First-principles data

Task: estimate the HSE06+D3 result for Lu₂Sn₂S₅ (space group P3̄m1).
Answer: formation energy from the elements -1.40 eV/atom

Task: estimate the r2SCAN+U result for FeMoO₄ (space group P1̄).
Answer: bulk modulus B_0 133 GPa